clean Si(001)-2×1, reaction Si2H6(g) → Si2H5* + H* (dissociative adsorption; Si2H5 goes to the Ge atom and H to the Si atom) at neighbouring atoms of two dimers in one row (bare Si and bare Ge), 2.36 nm² cell by r²SCAN+rVV10 → d(Si–Ge) at the TS (bond formed) 2.86 Å, d(H–Si) at the TS (bond formed) 1.69 Å, R(Si-H) in the transition-state geometry, bond broken 1.77 Å, minimum possible magnitude of the imaginary frequency at the saddle point 161 cm⁻¹
otherwise Cl-covered Ge(001)-2×1, reaction SiH2Cl2(g) → SiH2Cl* + Cl* (dissociative adsorption) at the two atoms of one dimer (bare Ge and bare Ge), 2.56 nm² cell by r²SCAN+rVV10 → d(Si–Ge) at the TS (bond formed) 2.73 Å, d(Cl–Ge) at the TS (bond formed) 2.31 Å, R(Si-Cl) in the transition-state geometry, bond broken 2.43 Å, minimum possible magnitude of the imaginary frequency at the saddle point 164 cm⁻¹